| formula | space group | case | theory | remark | calculated energy band gap [eV] | lab value |
|---|---|---|---|---|---|---|
| stannite Cu₂ZnSiTe₄ | I-42m, #121 | at 1.5 GPa | DD-RSH-CAM | - | 1.2 | Cu2ZnSiTe4 (stannite, I-42m) at ambient pressure: band gap 1.47 eV (300 K, direct) |
| TaWS₃Te | P3m1, #156 | +3% strain applied along the [1-100] axis | HSE06+D3(BJ) | - | 0.0 | - |
| chalcopyrite-type CuPN₂ | - | - | hybrid DFT (HSE06) | - | 3.3 | - |
| W₂TiMoSe₈ | Pmm2, #25 | - | HSE03 | - | 0.0 | - |
| KB₂BiO₆ | R-3, #148 | lattice parameters set to KB₂SbO₆ values | r²SCAN+D3(BJ) | - | 2.4 | - |
| Sn₂F₃Br | Cmcm, #63 | - | PBEsol+D3 | - | 2.5 | - |
| AgHg₂AlS₄ | I-42m, #121 | - | DFT (r2SCAN) | - | 0.9 | - |
| Ga4AlP2Bi2Sb | Cm | - | hybrid DFT (HSE06) | - | 0.3 | - |
| Mo2CoPt5 | Amm2 | - | DFT-PBEsol | - | 0.0 | - |
| In₃BP₄ | R3m, #160 | - | r²SCAN+D3(BJ) | doubtful: the gap is so narrow that the bands may be crossed or inverted | 0.0 | - |
| HfTiGe₄ | Amm2, #38 | under biaxial strain of +2.4% in the (001) plane, other dimensions fixed | hybrid DFT (HSE06) | - | 0.0 | - |
| InB₄PAs₄ | I-4, #82 | - | RS-DDH+SOC | - | 1.6 | - |
| Sr₆S₅Se | C2/m, #12 | - | AM05 | - | 2.3 | - |
| LiAgS | Cmme, #67 | - | AM05 | - | 1.8 | - |
| IrSi2 | Fm-3m | - | HISS | - | 0.0 | - |
| AlInGa₂As₃Sb | Amm2, #38 | - | DFT-PBEsol | - | 0.0 | - |